We ran HSE06 on a N_3≡P configuration, P substituting for the dangling-bond Si, near the interface of Si3N4 on the polar Al0.25Ga0.75N faces (5.1 Å into the amorphous Si3N4 from interface 2, the N face, (000-1), of Al0.25Ga0.75N against Si3N4) (remark: one site in one model; this method missed its lab check) and found that its isotropic P-31 hyperfine coupling of the atom with the most spin at charge state +1 is 1641.2 MHz.